| formula | symmetry | system | theory | remark | result |
|---|---|---|---|---|---|
| Be₂CdSe₃(010) surface | Fdd2 | 17.4 Å thick film | DFT (r2SCAN) | - | valence band maximum below the vacuum level 6.0 eV |
| Hf₂Zr₂N₃(001) surface | C2/m | 10.8 Å thick film | r2SCAN+D3(BJ)-ATM | - | surface energy per unit area 2.3 J/m^2 |
| Ta2Au | Fmmm | - | MS-PBEl | doubtful: it includes the strain energy of another functional's geometry | formation energy from the elements -0.2 eV atom⁻¹ |
| In₄AlAs₄Sb | I4̄m2 | gallium atom occupying an aluminum lattice site (Ga_Al), sublattice concentration 1/5 | hybrid DFT (HSE06) | doubtful: it includes the strain energy of another functional's geometry | energy of substitution 0.4 eV |
| Ca₃Au₆Si₅Ge | Fmm2 | - | DFT (PBEsol) | - | V/N 19 Å³ per atom |
| Al₆As₅Sb | P4̄m2 | - | DFT (r2SCAN) | - | calculated maximum bandgap in the neighbourhood of the Fermi energy 1.438 eV; calculated gap between the highest occupied and lowest unoccupied levels 1.438 eV |
| InRhF6 | C2/m | - | PET-MAD-S 1.6+D3(BJ) (machine-learned potential) | without LO-TO splitting | highest phonon wavenumber at q = 0 (without LO–TO splitting) 624 cm-1 |
| V₂Pt₂SSe₇ | Pm | neutral sulfur-on-selenium antisite defect (S_Se) (site 7 of 7), 24-atom cell, μ_i = μ_i(pure element) | PET-OMat-S (machine-learned potential) | doubtful: it includes the strain energy of another functional's geometry | defect formation energy 0.0 eV |
| InAlTe₃(100) surface | P2₁/c | 12.4 Å thick film | PBEsol+D3(BJ) | - | valence band maximum below the vacuum level 5.3 eV |
| TiTaNb₂N₄(110) surface | P4mm | 4.3 Å thick film | r2SCAN+D3(BJ)-ATM | - | average DOS within approximately ±0.2 eV of the Fermi level 0.595 states/eV per atom |
| CoPd2 | I4/mmm | - | MEAM (force field) | - | bulk modulus B_0 255 GPa |
| Hf₂CrB₆(101̄0) surface | P6/mmm | 9.2 Å thick film | DFT (r2SCAN) | - | average DOS within approximately ±0.2 eV of the Fermi level 0.328 states/eV per atom; spin polarization near the Fermi level -1.52 %; largest atomic spin magnetic moment 1.920 μB |
| Be12Au | I4/mmm | - | DFT (r2SCAN) | - | length of lattice vector a 7.321 Å; cell length c 4.261 Å |
| Zr4CoIrPt2Cu4Al4 | I-42m | - | DFT (r2SCAN) | - | V/N 15 Å³ per atom |
| Zn₄S₂SeTe | I4̄ | neutral interstitial lithium atom (Liᵢ), 32-atom cell, μ_i = μ_i(pure element) | DFT (r2SCAN) | - | defect formation energy 1.0 eV |
| Ca₂Cu₂PAs(112̄0) surface | P6̄m2 | 4.1 Å thick film | optB86b-vdW | - | electron affinity 3.2 eV |